Calculated properties

Task: estimate the DFT-r2SCAN result for Cu2OSe (I-42d).
Answer: lowest optical phonon frequency at Γ (imaginary shown as negative) 27.36 cm^-1

Task: estimate the DFT (LDA) result for Ge4I3Br5 (Cm).
Answer: arithmetic mean of the Voigt and Reuss shear moduli 11.17 GPa, Young's modulus (Voigt–Reuss–Hill average) 28.48 GPa, maximum zone-centre vibrational frequency of the computational cell 197.0 cm^-1, mixing enthalpy with respect to P-3m1 GeI2 and P-3m1 GeBr2 5.930 meV atom⁻¹ and Poisson's ratio (Voigt–Reuss–Hill average) 0.275